Calculated properties

An O atom (bonded to 4 Zn at 1.97 to 2.04 Å) in non-crystalline In-Zn oxide of metal composition In:Zn = 1:5 (pristine, quenched model 4) was studied in r²SCAN with semicore states (remark: such values missed their lab check; a learned potential made the glass), where its ¹⁷O quadrupole coupling C_Q (eQV_zz/h) equals 3.29 MHz.
Within r2SCAN, GaSb (F-43m) with 6.25% of the Sb atoms replaced by Si (1.1×10²¹ cm⁻³) (periodic dopants (q = 0), undoped r2SCAN+rVV10 cell) (remark: not checked against measurements) is found to have a calculated ΔEg from dopant-induced strain only of 0.135 eV.
Auᵢ diffusion in TiTaN₂ (space group I4₁/amd) (ordered phase of the alloy) was studied in optB86b-vdW on r²SCAN geometries (remark: not checked against measurements), where its activation energy for migration in the [100] direction equals 2.13 eV, its migration energy for three-dimensional diffusion equals 2.26 eV, its dissolution energy of Au at the rate-limiting saddle point (reference: bulk gold) equals 12.51 eV, its energy of the true interstitial relative to the lowest-energy configuration, in which it occupies a host site equals 1.31 eV and its interstitial migration energy Em along a path that never takes a substitutional site equals 0.93 eV.
An O atom (neighbours Zn at 2.00 Å (which has 4 O), Zn at 2.08 Å (6 O), In at 2.11 Å (5 O), In at 2.16 Å (5 O); 2.46 Å from the defect) at an O vacancy (charge +2; the missing O was bonded to 2 In and 1 Zn; nearest metals In at 2.3 Å, Zn at 2.6 Å, Zn at 2.8 Å, In at 2.9 Å and Zn at 3.2 Å) in amorphous In-Ga-Zn oxide (In:Ga:Zn = 2:1:2) was studied in r2SCAN (remark: not checked against measurements; a learned potential made the glass; without the cell's charged background, about 0.2 eV higher per unit of positive charge; with the core hole its sign may differ), where its initial-state O 1s binding energy relative to the average for oxygen in the defect-free film equals 0.38 eV and its change in the atom's initial-state O 1s binding energy on introducing the defect equals 0.54 eV.
Within r²SCAN + T-matrix and Boltzmann transport, Pd_Si in 4H-SiC (4H structure, h site of the Si sublattice, defect charge +2, 1 × 10^20 defects per cm³, scattering by free carriers omitted, mean over directions) (remark: this method missed its lab check on dopants that give free carriers; the defect's scattering is probably a little low) is found to have a κph at 300 K for a 20 nm phonon-boundary scattering length of 24.7 W/(m K), a κph at 300 K for a 100 nm phonon-boundary scattering length of 51.8 W/(m K) and a κph at 300 K for a 1000 nm phonon-boundary scattering length of 84.3 W/(m K).
Within r²SCAN+rVV10, one H2O molecule in a-Hf₂Si₂O₅N₂ (at one cell's bottleneck, in a ring of 2 Hf, 4 Si, 1 N and 5 O atoms, centred 1.72 Å from the nearest atom of the undisturbed glass, closest contact H to O 1.38 Å, at the transition state) (remark: a learned potential made the glass; for the intact gas, which may also react with the glass) is found to have a largest harmonic wavenumber of the guest species with the host immobilized of 3260 cm^-1, an ω_harm of the guest (2nd highest mode, fixed host) of 3250 cm^-1, a 3rd highest harmonic normal-mode frequency of the gas species with the glass network fixed of 1520 cm^-1, a 4th highest harmonic normal-mode frequency of the gas species with the glass network fixed of 1020 cm^-1, a 5th highest harmonic normal-mode frequency of the gas species with the glass network fixed of 740 cm^-1 and a 6th highest harmonic normal-mode frequency of the gas species with the glass network fixed of 600 cm^-1.
The reaction Hf(C2H5)* + F* + C2H6(g) → Hf(C2H5)2* + HF(g) at a top Hf atom (originally bonded to 6 F) on (-111) surface of HfF₄ (A = 1.78 nm² per surface cell) was studied in rev-vdW-DF2//r²SCAN+rVV10 (remark: not checked against measurements), where its ligand-uptake reaction energy equals 2.40 eV.
Within r²SCAN+rVV10, polar Pca2₁ Hf₀.₅Zr₀.₅O₂ with anion-site N at 3.12% and charge-compensating O vacancies at 1.56% of the O sites (film orientation (111), biaxial strain -2%, one Hf₁₆Zr₁₆O₆₁N₂ SQS, switching path: uniform, via Pbcm, oxygen through the cation planes) (remark: not checked against measurements) is found to have a ferroelectric switching barrier of 154.1 meV per formula unit, an energy difference between the reversed and initial states at fixed dopant positions of 22.4 meV per formula unit, a ½ΔP on switching, c-axis component of 66.4 μC cm⁻² and a spontaneous polarization along the film normal of 39.6 μC cm⁻².
Within r²SCAN+rVV10, the etch step (*O)3Si(NH2) + HCl(g) → (*O)3SiCl + NH3(g) (HCl replacing NH2) on OH-terminated SiO₂(101) (α-cristobalite, single silanols, 4.9 OH nm⁻²) (1.63 nm² slab model) (remark: this method missed its lab check on barriers; a higher saddle may lie on the way; the saddle covers only a later part of the step) is found to have an E(TS) − E(adsorbed reactants) of 0.77 eV.
Within RPBE//r²SCAN+rVV10, the etch step CHF3(g) → CHF2 (on 1 O and 1 Ru) + F (on 1 Ru) (CHF3 breaking its C-F bond) on clean RuO₂(110) surface (A = 1.18 nm² per surface cell) (remark: not checked against measurements; its electronic state is in doubt; r2SCAN+rVV10's magnetism here may be an artefact) is found to have a binding energy of the reactant on the surface before reaction (negative if bound) of 0.18 eV and a reaction energy from the separated reactants to the product of -0.80 eV.
a Ge dangling bond with three Ge back-bonds in the near-interface region of Ge(111) covered by GeO₂ (0.8 Å from interface 2 on the Ge side) was studied in HISS (remark: one site in one model; shallow levels aren't counted), where its ground-state charge state in the p-type limit (EF at the Ge VBM) equals 0.00 e and its thermodynamically stable charge state for EF at the Ge CBM equals -1 e.
Within LAK on r²SCAN geometries, an O atom (bonded to 2 In and 2 Ga at 1.86 to 2.44 Å) in amorphous In-Ga oxide (In:Ga = 1:1) (defect-free, quenched sample 7) (remark: such values missed their lab check; a learned potential made the glass) is found to have a ¹⁷O quadrupole coupling C_Q (eQV_zz/h) of -2.72 MHz.
A Cl atom (in Cl2OV; bonded to V; one of 2 alike) of the adsorbed product of the step Si-H* + VOCl3 → Si-VOCl2* + HCl on Si(100)-(2×1):H with H–Si–Si–H dimers (adsorbate coverage of 0.85 per nm²) was studied in PBEsol ΔSCF on r²SCAN+rVV10 geometries (remark: its lab check passed, but had no case like this; the product may have lower forms; less sure, as electrons probably drifted into a level that the hole pulls down), where its Cl 2p3/2 core ionization energy (relative to the vacuum level of the surface with no adsorbate, calibrated using one experimental peak) equals 203.63 eV.
The (F_O + Ag_Zn) complex in zincite (ZnO) (lowest-energy configuration for each charge state) was studied in r2SCAN (remark: not checked against measurements), where its lowest principal value of the force dipole tensor at defect charge q = 0 (positive when it dilates the crystal) equals 9.5 eV, its P2 (q = 0), elastic dipole tensor eigenvalue with P1 ≤ P2 ≤ P3 (positive for expansion) equals 9.8 eV and its P1 in the 0 charge state (elastic dipole principal values ordered P1 ≥ P2 ≥ P3, positive for dilatation of the crystal) equals 9.9 eV.
the splitting of surface-bound Si₃H₈ into adsorbed SiH₃SiH₂SiH₂ and one hydrogen adatom on the silicon-terminated (110) face of Mo₃Si precovered with 8.9 chlorine atoms per square nanometer (lateral cell area: 1.35 nm²) was studied in r²SCAN+rVV10//rev-vdW-DF2 (remark: not checked against measurements; the surface itself rearranges; the layer rearranges into a higher form than its reference, and a lower one may exist; an adsorbed state may be short-lived), where its ΔEr (each adsorbed species calculated separately) equals 0.26 eV.
Within PBEsol on HSE06 geometries, the (V_O + Mg_Hf) complex in polar orthorhombic HfO₂ (space group Pca2₁) (charge +1, spin 1/2, on the O site with 3 Hf at a mean 2.10 Å, about C1 symmetry, nucleus: Hf with 7 O at 2.09 to 2.21 Å, 2.14 Å from the atom with the most spin) (remark: this charge is never the stable one; the electron may be partly the host's own; the isotropic part lacks core polarization) is found to have a ¹⁷⁷Hf Fermi contact hyperfine interaction of -16.1 MHz and a ¹⁷⁷Hf anisotropic hyperfine parameter b (A∥ = a + 2b) of -0.58 MHz.